| Crystal | Space group | System | Method | Remark | Result |
|---|---|---|---|---|---|
| clean Ir(111) surface | - | band of the skeletal bend at N bonded to two C and two Ir (mixed with the skeletal bend at Ir bonded to 9 Ir and N; the 3rd highest in wavenumber of 3 such; one mode per cell) at the reacting site before the step SiMe3* → SiMe2* + Me* (earlier: SiMe3(NMe2) dissociates at its bond to NMe2), 1.0 nm² supercell | r2SCAN+rVV10 | not checked against measurements | infrared intensity (per cell, field normal to the surface) 0.0 km/mol |
| HI adsorbate on Ru(0001) with a preadsorbed Me-amd density of 3.1 nm⁻² | - | 1.59 nm² cell, Me-amd: N,N'-dimethylacetamidinate | rev-vdW-DF2 | - | I-H bond length within the adsorbate 1.64 Å |
| cobalt metal | P6₃/mmc, No. 194 | uniaxial strain ⊥ (0001), zero transverse strain | PBEsol | - | true tensile stress (at 1.2% tensile strain) 5.30 GPa; true tensile stress (at 3% tensile strain) 12.4 GPa; true tensile stress (at 6% tensile strain) 21.8 GPa; true tensile stress (at 9% tensile strain) 29.0 GPa |
| fluorinated bixbyite Y2O3(111), with 9.3 F per nm² | - | etch step *YF3 + *O + HF(g) + H2O(g) → *YF3-F + *O-H + H2O(g) (HF splitting its H-F bond over YF3 and O, with H2O as the proton's relay), 1.94 nm² cell | r2SCAN+rVV10 | the surface has many forms, and lower ones may exist | Y-F distance at the transition state (a bond that the reaction forms) 2.27 Å; O-H distance at the transition state (a bond that the reaction forms, shorter of two) 1.24 Å; O-H distance at the transition state (a bond that the reaction forms, longer of two) 1.31 Å; F-H distance at the transition state (a bond that the reaction breaks) 1.12 Å; O-H distance at the transition state (a bond that the reaction breaks) 1.16 Å; lower bound on the transition state's imaginary frequency 777 cm-1 |
| amorphous In-Ga-Zn oxide (In:Ga:Zn = 3:1:2) | - | O atom (bonded to 2 In and 2 Zn; 2.98 Å from the defect) at an O vacancy holding one H (charge -1; as H on metal; the missing O was bonded to 1 In and 3 Zn; nearest metals Zn at 1.7 Å, Zn at 1.9 Å, In at 2.0 Å, Zn at 2.1 Å and Zn at 3.3 Å) | r2SCAN | not checked against measurements; a learned potential made the glass; it may ionize in a larger cell; metals trap two of the electrons, and in HSE06 such forms are almost never as stable as charge +1; without the cell's charged background, about 0.2 eV higher per unit of positive charge; with the core hole its sign may differ | initial-state O 1s binding-energy shift (relative to its element's mean in the defect-free film) 0.21 eV; initial-state O 1s binding-energy shift (relative to the same atom without the defect) 0.07 eV |
| Si₂H₆* + F* → SiH₃SiH₂* + HF* on Si/Ti-terminated C54-type TiSi₂(131) (a < b < c setting) | - | - | harmonic transition-state theory on rev-vdW-DF2 | this method missed its lab check on barriers | log10 of the forward rate constant in s⁻¹ (200 °C, per site at unit coverages) -9.3; log10 of the forward rate constant in s⁻¹ (300 °C, per site at unit coverages) -5.5; log10 of the forward rate constant in s⁻¹ (400 °C, per site at unit coverages) -2.8 |
| Ia-3 In₂O₃ containing 1.9×10²¹ Br atoms/cm³ in place of 4.17% of the O atoms | - | periodically repeated neutral dopants, lattice constants fixed at the undoped r2SCAN values, no SOC | HSE06 on r2SCAN geometries | not checked against measurements | shift of the valence band edge on doping (aligned at the host's cores) -0.048 eV; spectral weight kept by the valence band edge 91 %; share of the valence band edge on Br 3.9 %; shift of the conduction band edge on doping (aligned at the host's cores) -0.190 eV; spectral weight kept by the conduction band edge 96 %; share of the conduction band edge on Br 1.9 % |
| a Si vacancy near the interface of ZrO2/SiO2 on Si(001) | - | 1.7 Å into the Si from interface 1, the upper (001) face of Si against SiO2, at a site bonded to 4 Si | HSE06 | one site in one model; a nearby site is lower; a lower state of another sort isn't counted; the defect moves or rebonds away from this site; includes a wider rearrangement of the stack; this method missed its lab check | effective correlation energy U (charge +1) 0.40 eV; effective correlation energy U (charge 0) 0.27 eV |
| hydroxylated rutile-phase SnO₂(110) bearing 4.7 terminal and 4.7 bridging OH groups per nm² | - | reaction O-H* + SnMe(NMe2)3 → O-SnMe(NMe2)2* + HNMe2 (first ligand exchange), surface cell area 1.29 nm² | r2SCAN+rVV10 | this method missed its lab check on barriers; no saddle was found; sensitive to the slab's thickness; the barrier from the intact adsorbed state is unknown | activation barrier (from the start of the path) 0.00 eV; overall barrier (largest rise from any state to a later one, desorption included) 0.66 eV |
| a-SiO₂ surface, F surface density 4.1 nm⁻² | - | etch step (*O)SiF3 + H(g) → *O• + SiHF3(g) (H• breaking the last Si-O back bond, from the Si side; once the site has reacted with 2 HF), initial bond lengths at one Si site: Si–F 1.56, 1.57, 1.57 Å, Si–O 1.60 Å, cell area 1.45 nm² | r2SCAN+rVV10 | one patch of a glass that a learned potential made; one site of one small amorphous model; other bonds change too; the surface is metastable, as it has a lower form | zero-point correction to the activation barrier (from the adsorbed state) 0.11 eV; zero-point correction to the transition-state energy (relative to the separated reactants) 0.14 eV; zero-point correction to the reaction energy (from the separated reactants to the separated products) 0.14 eV |
| diamond(100)-(2×1), with one H on each dimer atom, after replacing 11.9 H per nm² by Br | - | removal of one surface atom as CBr4(g), surface unit cell of 1.01 nm² | HSE06//r2SCAN+rVV10 | not checked against measurements; a rebuilt layer, which a real surface needn't reach; an upper bound | removal energy (at the easiest site found, with any ligands taken from the surface) 4.01 eV |
| boron nitride | F-43m, No. 216 | Nᵢ defect, total spin moment of 1 μB in the 0 charge state and 0 μB in the -1 charge state | DD-r2SCAN | - | transition level above valence band (0/-1) 3.71 eV; transition level below conduction band (0/-1) 2.97 eV |